DFT results

amorphous Si90Sc10 oxynitride with 37% N; a learned potential; density: 2.686 g/cm³; number density: 77.982 atoms/nm³; mean coordination of the cations: 4.120
amorphous Zn70Zr30 oxide; r²SCAN+rVV10 (remark: a learned potential made the glass); density: 5.50 g/cm³
a-As27Se43S30; r²SCAN+rVV10 (remark: a learned potential made the glass); density: 3.754 g/cm³; Young's modulus: 13.514 GPa; mean coordination: 2.263; mean bond length: 2.331 Å; formation energy: 0.004 eV/atom
amorphous 49Al2O3-30P2O5-21B2O3 (mol%); r²SCAN+rVV10 (remark: a learned potential made the glass); density: 2.522 g/cm³; Young's modulus: 69.252 GPa; mean coordination of the cations: 3.968; mean bond length: 1.638 Å; formation energy: -2.800 eV/atom
amorphous Ti64Zr36 oxide; r²SCAN+rVV10 (remark: a learned potential made the glass); density: 4.583 g/cm³; Young's modulus: 135.217 GPa; mean coordination of the cations: 6.114; mean bond length: 2.024 Å; formation energy: -3.430 eV/atom
amorphous W72Y15N13; DFT-r2SCAN (remark: a learned potential made the glass; the alloy has partly unmixed); density: 14.2 g/cm³
Fe61P23Ti9B7 metallic glass; DFT-r2SCAN (remark: a learned potential made the glass); density: 6.51 g/cm³
amorphous 55La2O3-45SiO2 (mol%); r²SCAN+rVV10 (remark: a learned potential made the glass); density: 5.448 g/cm³; Young's modulus: 78.961 GPa; mean coordination of the cations: 6.154; mean bond length: 2.339 Å; formation energy: -3.567 eV/atom
Fe71B23C6 metallic glass; DFT-r2SCAN (remark: a learned potential made the glass); density: 7.174 g/cm³; mean coordination: 11.865; mean bond length: 2.416 Å; formation energy: 0.046 eV/atom
amorphous As33Ge5Se51.5S10.5; a learned potential; density: 3.994 g/cm³; number density: 33.228 atoms/nm³; mean coordination: 2.437
amorphous 71ZrO2-29Al2O3 (mol%); r²SCAN+rVV10 (remark: a learned potential made the glass); density: 4.638 g/cm³; Young's modulus: 143.647 GPa; mean coordination of the cations: 5.682; mean bond length: 2.011 Å; formation energy: -3.469 eV/atom
amorphous 77.3SiO2-12.9Al2O3-9.8Ta2O5 (mol%); a learned potential; density: 3.048 g/cm³; number density: 65.065 atoms/nm³; mean coordination of the cations: 4.168
amorphous 81SiO2-19Ta2O5 (mol%); a learned potential; density: 3.738 g/cm³; number density: 63.774 atoms/nm³; mean coordination of the cations: 4.370
amorphous 75.8ZrO2-24.2Ta2O5 (mol%); r²SCAN+rVV10 (remark: a learned potential made the glass); density: 6.563 g/cm³; Young's modulus: 120.475 GPa; mean coordination of the cations: 6.328; mean bond length: 2.083 Å; formation energy: -3.394 eV/atom
amorphous 64.4TiO2-13Ta2O5-13.6PbO-9SiO2 (mol%); r²SCAN+rVV10 (remark: a learned potential made the glass); density: 5.623 g/cm³; Young's modulus: 99.443 GPa; mean coordination of the cations: 5.586; mean bond length: 2.018 Å; formation energy: -3.058 eV/atom
a-Si0.69Al0.31O1.411N0.289; r²SCAN+rVV10 (remark: a learned potential made the glass); density: 2.646 g/cm³; Young's modulus: 116.720 GPa; mean coordination of the cations: 4.095; mean bond length: 1.702 Å; formation energy: -2.628 eV/atom